Simulation summary

At the r2SCAN on r2SCAN+rVV10 geometries level, reacted SiF2 (inserted into a surface Si-Si bond) on Si(100)-(2×1):H with H–Si–Si–H dimers (areal coverage of 0.85 per square nanometer) (remark: other products may be lower) shows a ΔVL on adsorption with respect to the adsorbate-free substrate of 0.36 eV.

According to r2SCAN on r2SCAN+rVV10 geometries, reacted AlMe2Cl (split into CH3AlCl (on Ge) and CH3 (on Ge)) on clean Ge(100)-p(2×2) surface with asymmetric dimers (areal coverage of 0.78 per square nanometer) (remark: other products may be lower) has a ΔVL on adsorption with respect to the adsorbate-free substrate of 0.36 eV.

At the r2SCAN on r2SCAN+rVV10 geometries level, intact adsorbed AlMe2(OiPr) on AlN(0001) surface with 3/4 of the topmost Al atoms terminated by NH2 and the remaining 1/4 by NH3 (areal coverage of 1.00 per square nanometer) (remark: the slab has an unscreened polarization field) shows a ΔVL on adsorption with respect to the adsorbate-free substrate of 0.74 eV.

At the r2SCAN on r2SCAN+rVV10 geometries level, intact adsorbed RuO4 on amorphous Al2O3 with 7.2 OH groups/nm² (areal coverage of 0.90 per square nanometer) (remark: one small patch, and a learned potential made the glass; the surface is metastable, as it has a lower form) shows a ΔVL on adsorption with respect to the adsorbate-free substrate of 0.02 eV.